DFT results

Crystal & Symmetry & Theory & Remark & Result \\
\hline
Cmc21 Si2N2O(110) on P42/mnm SnO2(100) & - & r2SCAN+rVV10 & - & work of separation 2.05 J/m²; shortest distance across 1.66 Å; interface dipole -0.450 eV \\
K$_2$SiF$_6$ (111)/NaCl (100) junction & - & r2SCAN+rVV10 with HSE06 band edges & - & valence offset (film less substrate) -2.39 eV; conduction offset (film less substrate) 1.13 eV \\
RuAl$_2$ (001)/BaCl$_2$ (001) junction & - & r2SCAN+rVV10 with HSE06 band edges & - & valence offset (film less substrate) 3.89 eV; conduction offset (film less substrate) -1.77 eV \\
Sn (100)/Cr (110) & - & r2SCAN+rVV10 & - & work of separation 2.74 J/m²; shortest distance across 2.76 Å; contact potential -0.727 eV \\
MoO$_3$ (100)/SrTe (100) & - & r2SCAN+rVV10 & - & work of separation 0.590 J/m²; shortest distance across 2.48 Å; interface dipole 2.49 eV \\
SiB$_3$ (010)/CuInSe$_2$ (101) & - & r2SCAN+rVV10 & - & work of separation 1.90 J/m²; shortest distance across 2.11 Å; interface dipole 0.599 eV \\
Cr$_3$Ca on top of ZrO$_2$ & - & r2SCAN & a learned potential made the glass; this method failed a lab check: effective work function on HfO₂ & effective work function 3.55 eV \\
CoB (110)/WC (10$\bar{1}$1) & - & r2SCAN+rVV10 & - & work of separation 5.04 J/m²; shortest distance across 1.67 Å; contact potential 0.953 eV \\
CaCd$_2$Sb$_2$ (0001)/Li$_2$O (111) junction & - & r2SCAN+rVV10 with HSE06 band edges & - & valence offset (film less substrate) 2.30 eV; conduction offset (film less substrate) -3.79 eV \\
CuAu(101) on Y2Si2O7(111) (thortveitite structure) & - & r2SCAN+rVV10 & this method failed a lab check: a work of adhesion's change between two substrates & work of separation 0.720 J/m²; work of adhesion (at most twice the metal's surface energy) 0.721 J/m²; contact angle 119 degrees \\
LaS (100)/Ba$_2$ZnO$_3$ (001) & - & r2SCAN+rVV10 & this method failed a lab check: work of separation & work of separation 0.838 J/m² \\
ZnSe/Zn$_x$Mg$_{1-x}$Se (x = 0.8125) heterojunction (substrate: ZnSe(001)) & - & HSE06 with spin–orbit coupling & - & electron barrier from the first layer into the second 0.0323 eV; hole barrier from the first layer into the second 0.134 eV; computed first layer's gap 2.32 eV; computed second layer's gap 2.49 eV \\
Ta (110)/WS$_2$ (0001) & - & r2SCAN+rVV10 & this method failed a lab check: work of separation & work of separation 1.48 J/m² \\
Pmc21 AlGaN2(110) [wurtzite (10-10)] on Pc Ag2ZnSiS4(010) & - & r2SCAN+rVV10 with HSE06 band edges & - & valence offset (film less substrate) -0.666 eV; conduction offset (film less substrate) 0.742 eV \\
AlP (111)A/Ag$_3$PSe$_4$ (010) junction & - & r2SCAN+rVV10 with HSE06 band edges & - & valence offset (film less substrate) -0.198 eV; conduction offset (film less substrate) 0.740 eV \\
Ni$_2$GaO$_2$(BO$_3$) ludwigite & - & r2SCAN+U & - & smallest cell that fits sapphire(0001) within 2% 137 Å²; strain at the best simple match to sapphire(0001) 16.6 % \\
Ta$_2$B (001)/LaCuOS (001) & - & r2SCAN+rVV10 & - & shortest distance across 2.65 Å; interface dipole 1.55 eV \\
ordered Hf$_{0.5}$Ti$_{0.5}$N & R$\bar{3}$m & r2SCAN & - & net moment 0.0 μB/atom \\
Fm-3m Al(111) on Pnma GeSe(100) & - & r2SCAN+rVV10 & - & shortest distance across 2.83 Å; interface dipole -0.132 eV \\
MgB$_2$ (0001)/hexagonal La (0001) & - & r2SCAN+rVV10 & - & work of separation 3.99 J/m²; shortest distance across 2.52 Å; contact potential 2.37 eV \\
2D heterostructure InOBr/BiITe & - & r2SCAN+rVV10 with HSE06 band edges & - & electron barrier from the lower sheet into the upper 0.347 eV \\
Pt$_3$Hf on top of HfO$_2$ & - & r2SCAN with HSE06 band edges & a learned potential made the glass; doubtful & hole barrier 3.36 eV \\
TiRe (100)/TaC (100) & - & r2SCAN+rVV10 & - & work of separation 6.75 J/m²; shortest distance across 2.03 Å; contact potential 0.636 eV \\
La$_2$O$_2$Se (0001)/rhombohedral Al$_2$O$_3$ (01$\bar{1}$2) junction, coincidence cell 2 & - & r2SCAN+rVV10 with HSE06 band edges & - & valence offset (film less substrate) 1.97 eV; conduction offset (film less substrate) -2.97 eV \\